Computed values

Within r²SCAN on r²SCAN+rVV10 geometries, an O atom (bonded to Mo) of intact adsorbed MoOCl4 on hydroxylated anatase TiO2(001) surface (4.7 terminal OH/nm²) (coverage 0.78 per nm²) (remark: the real surface's full reconstruction is left out) is found to have an atoms-in-molecules (AIM) charge on O in the ground state of -0.65 e.

Within r2SCAN, a defect pair of hydrogen in an interstitial position and yttrium replacing germanium in quartz-type GeO2 (charge 0) is found to have a Bader charge of one O atom 1.1 Å from the defect center of -1.31 e, a Bader charge of one O atom 2.2 Å from the defect center of -1.29 e, a Bader charge of one Ge atom 2.7 Å from the defect center of 2.51 e, a Bader charge of one O atom 2.8 Å from the defect center of -1.31 e, a mean Bader charge on the 2 O atoms in the lower-valued of 2 groups at 3.1 Å from the defect centre of -1.29 e and a Bader charge on a single O atom at 3.1 Å from the defect centre, the higher of 2 distinct values there of -1.25 e.

Within r2SCAN, Nb on Zr's site next to a vacancy of O in monoclinic ZrO2 (P21/c) (charge +1, on the O site with 3 Zr at 2.05 to 2.16 Å, atom: O with 1 Nb at 1.90 Å and 2 Zr at 2.15 to 2.28 Å, 1.9 Å from the defect) (remark: the vacancy's electrons may be shared out unevenly) is found to have a QTAIM atomic charge of O in the ground state of -1.24 e and a defect-induced change in the Bader charge on oxygen of 0.06 e.

Within r²SCAN on r²SCAN+rVV10 geometries, a surface O atom (bonded to H and 3 Zn; donating an H bond to O; 1.6 Å below the adsorbate-free surface's top heavy atom) beside reacted MoF6 (turned into F6MoO (with O from the slab, on Zn)) on hydroxylated wurtzite ZnO(10-10), with 3.0 terminal OH, 3.0 bridging OH and 3.0 H2O per nm² (coverage 0.75 per nm²) (remark: other products may be lower) is found to have an atoms-in-molecules (AIM) charge on O in the ground state of -1.35 e and a Bader charge of O with the core hole (hole charge included) of -0.86 e.

A defect pair of yttrium replacing zirconium and yttrium replacing zirconium in ordered Hf0.5Zr0.5O2 (Pc, no. 7) (polar orthorhombic phase, Hf and Zr in alternate (001) planes, charge 0, atom: O with 1 Hf at 1.99 Å and 2 Y at 2.11 to 2.21 Å, 2.1 Å from the defect) was studied in r2SCAN, where its QTAIM atomic charge of O in the ground state equals -1.35 e and its defect-induced change in the Bader charge on oxygen equals -0.03 e.

Within r2SCAN, Al on Y's site next to N on O's site in cubic Y2O3 (Ia-3) (charge -1, on the Y site with 6 O at 2.25 to 2.33 Å) is found to have a Bader charge of one O atom 2.3 Å from the defect center of -1.56 e, a Bader charge of one O atom 2.4 Å from the defect center of -1.56 e, a Bader charge of one O atom 2.6 Å from the defect center of -1.57 e, a mean Bader charge on 2 O atoms at 2.8 Å from the defect centre of -1.43 e, a Bader charge of one Y atom 2.8 Å from the defect center of 2.17 e and a Bader charge of one Y atom 2.9 Å from the defect center of 2.16 e.

A defect pair of hydrogen in an interstitial position and lanthanum replacing hafnium in baddeleyite-type HfO2 (charge -2) was studied in r2SCAN, where its Bader charge of one O atom 4.0 Å from the defect center equals -1.27 e.

Within r²SCAN on r²SCAN+rVV10 geometries, an O atom (in C9H17N2O3Ti; bonded to O and C; accepting an H bond from O) of the adsorbed product of the step O-Ti(C5H5)(NMe2)2* + O3 → O-Ti(NMe2)2(C5H5O3)* (earlier: TiCp(NMe2)3 binds at O-H and loses NMe2 as HNMe2) on α-cristobalite SiO2(101) slab with single (Q3) silanols at a coverage of 4.9 nm⁻² (coverage 0.61 per nm²) (remark: the product may have lower forms; less sure, as electrons probably drifted into a level that the hole pulls down) is found to have a Bader charge of O with the core hole (hole charge included) of -0.32 e and an adsorbate's uptake of Bader electrons in response to core ionisation (overstates the charge transfer) of 0.09.

Within r²SCAN on r²SCAN+rVV10 geometries, a surface O atom (bonded to Al, and to N of the adsorbate; 0.5 Å below the adsorbate-free surface's top heavy atom) beside reacted atomic N (turned into NH (with H from the slab, on O)) on amorphous Al2O3 with 7.2 OH groups/nm² (coverage 0.90 per nm²) (remark: one small patch, and a learned potential made the glass; the surface is metastable, as it has a lower form; other products may be lower) is found to have an atoms-in-molecules (AIM) charge on O in the ground state of -0.85 e, a Bader charge of O with the core hole (hole charge included) of -0.48 e, a ground-state μ_spin(O) of 0.25 Bohr magnetons and a local spin moment ms(O) with the core hole present of 0.08 Bohr magnetons.

Within r2SCAN, Al on La's site next to a vacancy of O in hexagonal La2O3 (P-3m1) (charge 0, on the O site with 4 La at 2.37 to 2.45 Å, atom: O with 1 Al at 1.84 Å and 3 La at 2.49 to 2.57 Å, 1.8 Å from the defect) is found to have a QTAIM atomic charge of O in the ground state of -1.53 e and a defect-induced change in the Bader charge on oxygen of -0.17 e.